DFT results

[r2SCAN] wurtzite AlN, (10-10) face: semilocal ionisation potential IP = E_vac − E_V = 6.19 eV, depth of the conduction band minimum below the vacuum level in semilocal DFT = 1.31 eV [experiment: AlN (P63mc): ionisation energy = 9.5 eV (air-exposed epitaxial film, unchanged after sputter and anneal, synchrotron ARUPS), electron affinity = 1.9 eV]